Computed values

## W3MoRu12 (Pmm2), neutral Ru_W (site 1 of 3), 32-atom supercell
HSE results
DOS near EF (about ±0.4 eV): 0.732 states/eV per atom

## HfZrTi2As2 (I4mm)
r²SCAN results
average volume per atom: 17 Å³ per atom

## Sr2CaMg3(110) surface (P4/mmm), t_film = 11.5 Å
GGA-PBEsol results
E_vac − EF: 2.9 eV

## Ta3WMo2(101) surface (P4/mmm), t_film = 9.1 Å
rev-vdW-DF2 results
E_vac − EF: 4.1 eV

## TiV8Mo3 (P3m1), Ta_V (site 1 of 4), substitution level 1/24
BEEF-vdW results
DOS near EF (about ±0.4 eV): 0.869 states/eV per atom

## CoAuCuSn3 (P-3m1)
LDA results
DOS near EF (about ±0.4 eV): 0.520 states/eV per atom

## Mg4ZrNb3N8 (R-3m), neutral Nb vacancy, 32-atom cell
r²SCAN results
DOS near EF (about ±0.4 eV): 0.151 states/eV per atom

## NaBC(11-20) surface (P6_3/mmc), t_film = 8.4 Å
r²SCAN results
E_vac − E_VBM: 3.2 eV

## SrCaZn2Si2(11-20) surface (P-3m1), t_film = 6.3 Å
r²SCAN results
DOS near EF (about ±0.2 eV): 0.426 states/eV per atom

## NiAgCu2In2(11-20) surface (P3m1), t_film = 4.4 Å
r²SCAN results
average distance from each atom to its closest neighbor: 2.548 angstrom
film thickness measured between the outermost atomic centers: 2.774 angstrom
shortest interatomic distance: 2.397 angstrom

## V3C (Cmcm)
optPBE-vdW results
DOS near EF (about ±0.2 eV): 0.543 states/eV per atom

## Ti4AuGaC2(11-20) surface (P-6m2), t_film = 7.6 Å
GGA-PBEsol results
E_vac − EF: 3.5 eV

## Rb2K2CdP2(11-20) surface (R-3m), t_film = 5.8 Å
HSE results
computed smallest valence-to-conduction band gap at the same k-point: 0.964 eV

## MgCdZnTe3 (Imm2), (010) surface, 8.9 Å film
HSE results
computed smallest valence-to-conduction band gap at the same k-point: 2.630 eV

## Ti2Ir3Rh3 (P-6m2), Ta_Ti (site 2 of 2), substitution level 1/6
r²SCAN+rVV10 results
DOS near EF (about ±0.4 eV): 0.724 states/eV per atom

## MgPd4Sb (C2/m), neutral V_Pd (next to 3 Mg, 7 Pd and 2 Sb), pure-element reservoirs, 36-atom supercell
r²SCAN results
remark: doubtful: it includes the strain energy of another functional's geometry
E_f: 0.6 eV

## V2TiMoO8 (Cmm2), S_O (site 3 of 4), substitution level 1/16
r²SCAN results
substitutional energy: 4.3 eV

## In2Sb2Se3Te3 (P1)
HISS results
computed electronic band gap: 0.0 eV

## Pd6CuIn (P4/mmm), Ag_Pd (next to 2 Cu, 2 In and 8 Pd), substitution level 1/24
GGA-PBEsol results
DOS near EF (about ±0.4 eV): 0.843 states/eV per atom

## In7AlSb8 (P1)
HSE results
computed largest spacing between adjacent energy levels near the Fermi level: 0.487 eV
computed highest occupied to lowest unoccupied eigenvalue gap: 0.487 eV

## SnGe7 (P-4m2), neutral V_Ge (site 3 of 4), 32-atom supercell
SG4 results
computed highest occupied to lowest unoccupied eigenvalue gap: 0.000 eV

## MgFe6Ge6 (P6/mmm), neutral Fe-on-Ge antisite (site 2 of 3), 39-atom cell, from the pure elements
MACE-MPA-0 (machine-learned potential) results
E_f: 0.9 eV

## BaInP (Pnma), Sb_P, substitution level 1/8
r²SCAN results
DOS near EF (about ±0.4 eV): 0.172 states/eV per atom

## TiRuO3 (R-3), neutral B_i, 40-atom supercell
evGW@r²SCAN results
computed largest spacing between adjacent energy levels near the Fermi level: 0.829 eV
computed highest occupied to lowest unoccupied eigenvalue gap: 0.829 eV